First-principles data

r2SCAN-D4//ωB97X-D3(BJ) gives gaseous SiCl2(NEtMe) (name: dichloro(ethylmethylamido)silicon) (remark: not checked against measurements) a vertical ionization potential of 7.62 eV, an adiabatic IP of 6.68 eV, an electron affinity at the fixed neutral geometry of 0.95 eV, an adiabatic electron affinity of 2.06 eV and an E(neutral) − E(anion) at the anion's equilibrium geometry of 3.01 eV. r2SCAN+rVV10 gives a shorted capacitor of wurtzite AlN (0001) between Si-ended NiSi2(111) electrodes (8 cation planes thick, fluorite-type NiSi2 strained to fit the film, abrupt single-domain model, planes counted from the interface that the polarization points away from) (remark: not checked against measurements; the electrode is strained by up to 5.8%; an electrode reconstructed) an out-of-plane polar cation–anion displacement in cation layer 1 of 0.58 Å, an out-of-plane polar cation–anion displacement in cation layer 2 of 0.60 Å, an out-of-plane polar cation–anion displacement in cation layer 3 of 0.60 Å, an out-of-plane polar cation–anion displacement in cation layer 4 of 0.60 Å, an out-of-plane polar cation–anion displacement in cation layer 5 of 0.60 Å and an out-of-plane polar cation–anion displacement in cation layer 6 of 0.60 Å. HSE06-D3(BJ)//r2SCAN+rVV10 gives a neutral P atom on N's site in H-covered AlN(0001)-2×2 with N adatoms (1.00 nm² cell) (remark: its k-points omit Γ, so the gap may be too wide) a calculated gap of the thin slab with its surface states (with P in an adatom's place) of 4.31 eV, a highest occupied level of the slab (with P in an adatom's place, relative to vacuum) of -6.31 eV, a lowest unoccupied level of the slab (with P in an adatom's place, relative to vacuum) of -2.00 eV, a calculated gap of the thin slab with its surface states (with P in the second atomic layer) of 4.90 eV, a highest occupied level of the slab (with P in the second atomic layer, relative to vacuum) of -6.49 eV and a lowest unoccupied level of the slab (with P in the second atomic layer, relative to vacuum) of -1.59 eV. r2SCAN+rVV10 gives polar orthorhombic HfO2 (space group Pca2_1) with 6.25% of the cations replaced by Lu and 6.25% by Nb (unstressed, a single quasi-random Hf28Lu2Nb2O64 supercell, uniform P reversal in which polar and spacer layers trade places) (remark: not checked against measurements; another path to the same state is lower) an activation barrier for ferroelectric switching of 84.3 meV per formula unit.